Calculated properties

Compound & System & Functional & Result \\
\hline
gaseous Sn(NHMe)(NEtMe)⁺ & doublet, cation of: (ethylmethylamido)(methylamido)tin & ωB97X-D3(BJ) & center-to-ligand d$_{min}$(Sn–N) 1.978 angstrom; longest center-to-ligand Sn–N distance 2.263 angstrom; θ_N-Sn-N 90 ° \\
gaseous Sn(NHtBu)4 & - & PBE0-D3(BJ) & shortest centre–ligand Sn–N bond length 2.021 angstrom; longest Sn-N bond length, centre to ligand 2.031 angstrom; partial charge on the central Sn from IAO population analysis 1.46 e; net Bader charge on the Sn center 2.17 e \\